fluorite-type tin dioxide (space group No. 225), fixed ZrO₂ cell by DFT (r2SCAN) -> calculated VBM–CBM gap 0.88 eV [experimental value: SnO2 (P42/mnm): band gap 3.7 eV (n-type)]
PbCs₂GeI₆ (space group No. 123), 1.5 GPa by hybrid DFT (HSE06) -> calculated VBM–CBM gap 1.17 eV